[HSE06 hybrid DFT] In2Al2AsSb3 (space group P3m1), (11-20) surface, 4.4 Å film: electron affinity = 3.48 eV
[HISS] monoclinic Sb2Se3(0 1 0) surface (space group No. 11), thickness t = 6.0 Å: electron affinity = 4.76 eV; vs measured: Sb2Se3 (Pnma): electron affinity 4.15 eV
[HISS] tetragonal ZnCN2(1 1 0) surface (space group No. 122), thickness t = 12.4 Å: electron affinity = 2.24 eV
[sX-LDA] AcAt3, (0001)-cut slab, around 12 Å in thickness: electron affinity = 3.31 eV